Computed values

When a pair made of zirconium on the hafnium site and nitrogen on the oxygen site (ZrHf–NO) in monoclinic HfO2 (charge +2, spin 1/2, on the O site with 3 Hf at a mean 2.08 Å, about C1 symmetry, nucleus: O with 1 N at 1.38 Å, 2 Hf at 2.26 to 2.28 Å and 1 Zr at 2.28 Å, 1.38 Å from the atom with the most spin) is calculated with HSE, the Np↑ − Np↓ in the atom's PAW sphere is 0.086 electrons.
When vanadium (V, which isn't a vacancy) on Zr's site in monoclinic ZrO2 (space group P21/c) (charge -1, spin 1, about C1 symmetry, nucleus: O with 1 V at 2.13 Å and 3 Zr at 2.13 to 2.24 Å, 2.13 Å from the atom with the most spin) is calculated with HSE, the Np↑ − Np↓ in the atom's PAW sphere is -0.003 electrons.